DFT results

Crystal; Symmetry; Case; Functional; Remark; Result
monoclinic Ge3Se2S; C2/m, #12; negative charge carriers (e⁻); HSE06 + SOC; -; "Seebeck coefficient (1e+18 cm⁻³ doping, 300 K) -336 μV/K; Seebeck coefficient (1e+19 cm⁻³ doping, 300 K) -183 μV/K; Seebeck coefficient (1e+20 cm⁻³ doping, 300 K) -90 μV/K; Seebeck coefficient (1e+21 cm⁻³ doping, 300 K) -29 μV/K"
tetragonal Ag2MgSnTe4; I-42m, #121; for T = 300 K; r2SCAN+rVV10; -; "median mean free path Λ of thermal energy carriers 26 nm; median speed of heat-carrying phonons 1.3 km s⁻¹; median τ of heat-carrying phonons 15 ps"
trigonal Cu2InGaO4; P-3m1, #164; -; r2SCAN + SOC; The undoped crystal's own electrons and holes change the coefficient by 10 μV/K or more up to 10¹⁸ per cm³ at 600 K and up to 10¹⁹ at 900 K, and the second set's often at heavier doping and lower temperature too. Those values, of which some even have their sign reversed, hang on the gap, and on giving electrons and holes the same relaxation time. r2SCAN usually makes a gap too narrow. HSE06 gives these bands a gap of 1.86 eV; "intrinsic thermopower at 600 K with a scattering rate proportional to the density of states -624 μV/K; intrinsic thermopower at 900 K with a scattering rate proportional to the density of states -411 μV/K"
Sr6YFe(BO3)6; R-3; -; r2SCAN+U; -; "high-frequency edge of the phonon DOS 1354 cm⁻¹; highest longitudinal-optic mode frequency at the Brillouin zone centre 1345 cm⁻¹; mean phonon frequency 470 cm⁻¹; equivalent Debye temperature for the first phonon frequency moment 901 K; largest phonon band gap 249 cm⁻¹; zero-point vibrational energy (ZPVE) 87.4 meV per atom"
hexagonal LiMg2RuH7; P63/mmc, #194; -; DFT (r2SCAN); "has imaginary modes; without LO-TO splitting"; highest phonon wavenumber at q = 0 (without LO–TO splitting) 1973 cm⁻¹
monoclinic SnN2Se2; C2/m, #12; -; r2SCAN+rVV10; -; "high-frequency edge of the phonon DOS 2401 cm⁻¹; mean phonon frequency 266 cm⁻¹; equivalent Debye temperature for the first phonon frequency moment 511 K; largest phonon band gap 2136 cm⁻¹; zero-point vibrational energy (ZPVE) 49.6 meV per atom; heat capacity per unit mass at constant volume and 298 K 0.370 J/(g K)"
Bi2GeS4; R-3m; holes; r2SCAN + SOC; The undoped crystal's own electrons and holes change the coefficient by 10 μV/K or more up to 10¹⁸ per cm³ at 600 K and up to 10¹⁹ at 900 K, and the second set's often at heavier doping and lower temperature too. Those values hang on the gap, and on giving electrons and holes the same relaxation time. r2SCAN usually makes a gap too narrow. HSE06 gives these bands a gap of 0.73 eV; maximum PF/τ at 300 K with a Seebeck coefficient of at least 100 μV/K in magnitude 34 ×10¹⁰ W/(m K² s)
orthorhombic Ca2ScGaS5; Cmc21, #36; negative charge carriers (e⁻); r2SCAN + SOC; -; "Seebeck coefficient (1e+18 cm⁻³ doping, 900 K) -608 μV/K; Seebeck coefficient (1e+19 cm⁻³ doping, 900 K) -410 μV/K; Seebeck coefficient (1e+20 cm⁻³ doping, 900 K) -218 μV/K; Seebeck coefficient (1e+21 cm⁻³ doping, 900 K) -66 μV/K"
trigonal BaInGaF6; P3m1, #156; -; DFT (r2SCAN); -; "F c-axis RMS displacement at 298 K 0.146 Å; √⟨u_⊥c²⟩ of F at 298 K 0.136 Å"
TbH3; P-3c1; holes; r2SCAN + SOC; The undoped crystal's own electrons and holes change the coefficient by 10 μV/K or more up to 10¹⁹ per cm³ at 300 K, up to 10¹⁹ at 600 K and up to 10²⁰ at 900 K, and the second set's often at heavier doping and lower temperature too. Those values hang on the gap, and on giving electrons and holes the same relaxation time. r2SCAN can close a real gap. In the DFT code and without spin-orbit coupling, HSE06 gives these bands a gap of 0.27 eV; "maximum PF/τ at 300 K with a Seebeck coefficient of at least 100 μV/K in magnitude 2.3 ×10¹⁰ W/(m K² s); maximum PF/τ at 600 K with a Seebeck coefficient of at least 100 μV/K in magnitude 6.2 ×10¹⁰ W/(m K² s); maximum PF/τ at 900 K with a Seebeck coefficient of at least 100 μV/K in magnitude 11 ×10¹⁰ W/(m K² s)"
rhombohedral Y2ScInS6; R3, #146; -; hybrid DFT (HSE06); -; "optical permittivity ε_opt 6.13; refractive index n 2.48; optical birefringence 0.007; reflectance in the transparent region below the gap 0.180; electronic polarisability 35.4 Å³ per formula unit"
Pr2SiO4(CN2); P-1; -; DFT (r2SCAN); -; "C–N nearest-neighbor distance 1.22 Å; Si–O nearest-neighbor distance 1.60 Å; Pr–O nearest-neighbor distance 2.33 Å"
rhombohedral AgCuF6; R-3, #148; for T = 600 K; DFT (r2SCAN); -; "phonon thermal conductivity (κph) 4.3 W/(m K); lattice thermal conductivity without isotope scattering 4.4 W/(m K); lattice thermal conductivity including grain-boundary scattering (100 nm grains) 3.6 W/(m K); lattice thermal diffusivity 1.4 mm²/s; isochoric heat capacity Cv 3.17 MJ/(m³ K); heat-capacity-weighted anharmonic linewidth-to-frequency ratio in percent 4.5"
Cu2BeSnTe4; I-4; -; r2SCAN+rVV10; -; "Cu-projected ⟨ωph⟩ 127 cm⁻¹; Be-projected ⟨ωph⟩ 414 cm⁻¹; Sn-projected ⟨ωph⟩ 132 cm⁻¹; Te-projected ⟨ωph⟩ 117 cm⁻¹"
rhombohedral CaIn2ZrO6; R3, #146; -; DFT (r2SCAN); -; "highest thickness-shear piezoelectric coupling K² 1.4 %; maximum effective transverse piezoelectric coefficient e31,f 0.60 C/m²; max. energy harvesting FoM 3.0 GPa"
orthorhombic K3TaS4; Pnma, #62; -; r2SCAN+rVV10; -; "high-frequency edge of the phonon DOS 455 cm⁻¹; highest longitudinal-optic mode frequency at the Brillouin zone centre 455 cm⁻¹; mean phonon frequency 168 cm⁻¹; equivalent Debye temperature for the first phonon frequency moment 323 K; largest phonon band gap 214 cm⁻¹; zero-point vibrational energy (ZPVE) 31.3 meV per atom"